Calculated properties

gas-phase dissociative ionization e⁻ + Mo(O)Me → MoO⁺ + CH3 + 2 e⁻ / PBE0-D3(BJ)//ωB97X-D3(BJ) (remark: not checked against measurements; a ground state's spin is unsure) / thermochemical threshold energy at 0 K: 10.43 eV
wurtzite GaN co-doped with Be (4.17% of cation sites) and Ti (4.17% of cation sites), stress-free, one quasi-random Ga44Be2Ti2N48 cell / DFT-r2SCAN (remark: not checked against measurements) / static permittivity perpendicular to c (at fixed strain): 10.01 / static permittivity along c (at fixed strain): 11.26
gas-phase dissociative electron attachment e⁻ + AcOMe → CH3OCO + CH3⁻, parent molecule: methyl acetate / r2SCAN-D4//ωB97X-D3(BJ) (remark: not checked against measurements) / thermochemical threshold energy at 0 K: 3.85 eV
SiH4 adsorbed on fluorinated monoclinic HfO2(001), with 7.6 bridging F per nm², coverage 0.95 per nm², intact / ωB97M-V//r2SCAN+rVV10 (remark: not checked against measurements; one of several forms of this termination; the surface is metastable, as it has a lower form) / adsorption energy (negative if bound): -0.47 eV
Ga-Zn-O in the amorphous phase (Ga:Zn at. ratio 5:1), Ga atom (bonded to 4 O at 1.82 to 1.86 Å) (the lower in coupling of 2 such), defect-free, quenched sample 2 / LAK on r2SCAN geometries (remark: such values missed their lab check; a learned potential made the glass; the sign means little, as η is near 1) / quadrupole coupling C_Q of ⁷¹Ga: -14.0 MHz
gas-phase abstraction Ru(EtCp)(dmpd) + CH3 → Ru(cyclo[C(CHCH3)CHCHCHCH])(dmpd) + CH4, dmpd: 2,4-dimethylpentadienyl / ωB97M-V//ωB97X-D3(BJ) (remark: this method missed its lab check on transition metals' reaction enthalpies) / reaction enthalpy at 298 K: -59.7 kJ/mol / Gibbs energy of reaction at 100 °C and 1 bar: -62.8 kJ/mol / Gibbs energy of reaction at 200 °C and 1 bar: -63.3 kJ/mol / Gibbs energy of reaction at 300 °C and 1 bar: -63.7 kJ/mol / Gibbs energy of reaction at 400 °C and 1 bar: -64.0 kJ/mol
reaction Ti(NH2)CpCl3* → Ti(HCl)Cp(NH)Cl2* on N/Ti-terminated TiN(100) / r2SCAN+rVV10//rev-vdW-DF2 (remark: the same calculation in rev-vdW-DF2 missed its lab check; no saddle, and the path may rise further; a reactant or product has no intact minimum) / energy of the proposed path's top above the adsorbed reactant: 2.69 eV
Si dangling bond (backed by two N and one O) with added H near the interface of Si4O5N2 on Si(001), 1.9 Å into the amorphous Si4O5N2 from interface 1 / DFT-HSE06 (remark: one site in one model; a lower structure may be missing; not checked against measurements) / binding energy (positive if bound) relative to interstitial H 4.3 Å into the amorphous Si4O5N2 (Fermi level at the VBM of Si): 1.31 eV / binding energy (positive if bound) relative to interstitial H 4.3 Å into the amorphous Si4O5N2 (Fermi level at mid-gap of Si): 2.44 eV / binding energy (positive if bound) relative to interstitial H 4.3 Å into the amorphous Si4O5N2 (Fermi level at the CBM of Si): 2.62 eV
a-TiO₂ with a surface OH coverage of 4.1 per nm², MoO2Cl2 adsorbed on a full inhibitor layer of aniline (bound by aniline + OH* → C6H6N* + H2O; 2.7 per nm²), less one molecule per cell,, 1.46 nm² cell, gas at 10 Pa / transition-state theory on HSE06-D3(BJ)//r2SCAN+rVV10 (remark: not checked against measurements; one patch of a glass that a learned potential made; with estimated vibrations) / log10 of the equilibrium fractional coverage by the intact molecule, ignoring reactions (400 °C): -2.2
V (vanadium) (Im3̄m, No. 229), γ-line for a rigid shift of 1/2[11̄1] on the (110) plane, under 3% compressive strain along the plane's normal, counting the work against that constant stress / DFT-r2SCAN (remark: not checked against measurements) / unstable stacking fault energy (relaxed only along the normal): 815 mJ/m² / fraction of the slip at the energy's maximum (relaxed only along the normal): 0.5 / greatest restoring stress (relaxed only along the normal): 9.92 GPa
clean Cu(111) surface, one impact of a neutral 25 eV Ar atom, incident along the normal, on a line that passes 1.39 Å from Cu at the top and 1.43 Å from Cu at the top, slab at 0 K, depths below the host's highest atom, negative above it / r2SCAN molecular dynamics (remark: one trajectory, not a mean) / gain in potential energy (at 36.6 fs): 13.77 eV / gain in potential energy (at 78.4 fs): 11.24 eV / gain in potential energy (at 111.6 fs): 14.34 eV / gain in potential energy (at 140.1 fs): 13.88 eV / gain in potential energy (at 168.5 fs): 11.12 eV / gain in potential energy (at 192.2 fs): 10.25 eV
elementary step AlCl₃F* + * → AlCl₃* + F* on RuAl(100) with Al termination / RPBE//rev-vdW-DF2 / activation barrier from the adsorbed reactant: 0.56 eV